Calculated properties

Crystal  System  Method  Remark  Highest harmonic frequency from the guest-only partial Hessian [1/cm]  2nd highest harmonic frequency of the guest (host atoms fixed) [1/cm]
Si32P4O74 model of phosphosilicate glass with one phosphorus atom per eight silicon atoms  one Ar atom, at one cell's bottleneck, in a ring of 9 Si, 1 P and 10 O atoms, centred 1.56 Å from the nearest atom of the undisturbed glass, closest contact Ar to O 2.63 Å, at the transition state  r²SCAN+rVV10  the glass is a bond-switching model  210  170